PBEsol run on AlBP₂ (space group P3m1), +1% uniaxial strain along [1-100] (remark: without LO-TO splitting) finished: highest-frequency Γ mode without LO–TO splitting = 694 cm-1
PBEsol run on CdMgO₂ (space group R3m), at 2 GPa (remark: without LO-TO splitting) finished: highest-frequency Γ mode without LO–TO splitting = 573 cm-1
PBEsol run on Cd₄S₃SeTe₂Zn₂ (space group C2), -4.5% biaxial strain in the (001) plane (remark: without LO-TO splitting) finished: highest-frequency Γ mode without LO–TO splitting = 299 cm-1
r²SCAN run on CaGa₂PbPd (space group I4mm) (remark: without LO-TO splitting) finished: highest-frequency Γ mode without LO–TO splitting = 189 cm-1